First-principles data

Formula, Functional, Remark, Result
"non-crystalline tantalum zirconium lanthanum oxide (Zr/(Ta+Zr+La) = 0.3, La/(Ta+Zr+La) = 0.2)", r2SCAN with HSE06's shift, a learned potential made the glass, calculated Tauc gap 4.839 eV; refractive index at 633 nm 2.124
non-crystalline aluminum strontium oxide (Sr/(Al+Sr) = 0.43), r2SCAN with HSE06's shift, a learned potential made the glass, calculated Tauc gap 4.843 eV; refractive index at 633 nm 1.692
"non-crystalline SiYMgON (25.8 at.% Si, 10.5 at.% Y, 2.7 at.% Mg, 42.7 at.% O and 18.3 at.% N)", r2SCAN with HSE06's shift, a learned potential made the glass, calculated Tauc gap 5.107 eV; refractive index at 633 nm 1.806
"non-crystalline silicon aluminum boron oxide (Al/(Si+Al+B) = 0.21, B/(Si+Al+B) = 0.11)", r2SCAN with HSE06's shift, a learned potential made the glass, calculated Tauc gap 7.013 eV; refractive index at 633 nm 1.492
"non-crystalline hafnium lanthanum scandium oxide (La/(Hf+La+Sc) = 0.22, Sc/(Hf+La+Sc) = 0.09)", r2SCAN with HSE06's shift, a learned potential made the glass, calculated Tauc gap 5.379 eV; refractive index at 633 nm 2.104
"non-crystalline HfAlON (24.1 at.% Hf, 16 at.% Al, 35.3 at.% O and 24.6 at.% N)", r2SCAN with HSE06's shift, a learned potential made the glass, calculated Tauc gap 3.821 eV; refractive index at 633 nm 2.231
amorphous Ta53Ti36Ge11 oxide, r2SCAN with HSE06's shift, a learned potential made the glass, calculated Tauc gap 4.391 eV; refractive index at 633 nm 2.149
"non-crystalline SiZrCaYON (20 at.% Si, 8.7 at.% Zr, 6.8 at.% Ca, 2.3 at.% Y, 51.7 at.% O and 10.6 at.% N)", r2SCAN with HSE06's shift, a learned potential made the glass, calculated Tauc gap 4.474 eV; refractive index at 633 nm 1.845
amorphous Ta89Al11 oxide, r2SCAN with HSE06's shift, a learned potential made the glass, calculated Tauc gap 4.728 eV; refractive index at 633 nm 2.035
"non-crystalline Se-Sb (41 at.% Sb, balance Se)", r2SCAN with HSE06's shift, "a learned potential made the glass; this method failed a lab check: Tauc gap, between like materials", calculated Tauc gap 1.351 eV
"non-crystalline Se-Sb-Si (27 at.% Sb and 12 at.% Si, balance Se)", r2SCAN with HSE06's shift, "a learned potential made the glass; this method failed a lab check: Tauc gap, between like materials", calculated Tauc gap 1.636 eV
"non-crystalline Si-Se-As (33 at.% Se and 29 at.% As, balance Si)", r2SCAN with HSE06's shift, "a learned potential made the glass; this method failed a lab check: Tauc gap, between like materials", calculated Tauc gap 1.666 eV